## amorphous Ge₄₇Te₂₈Se₂₅
r2SCAN with HSE06's shift results
remark: a learned potential made the glass
index of refraction (n) for 1550 nm light: 4.136